## CoNiAl2 (space group P4/mmm), (110) surface, 7.9 Å film
r2SCAN results
surface energy per unit area: 2.03 J/m2

## GeSiC(11-20) slab (space group P3m1), 6.6 Å thick
PBEsol results
surface energy per unit area: 1.20 J/m2

## WMo(010) slab (space group Imma), 4.4 Å thick
EAM (force field) results
surface energy per unit area: 2.35 J/m2

## zinc-blende GaP (space group F-43m), (110) surface, 13.5 Å film
PBE+D3(BJ) results
remark: doubtful: it includes the strain energy of another functional's geometry
surface energy per unit area: 1.04 J/m2
observed: surface energy = 1.9 J/m² (zinc-blende, (110) face)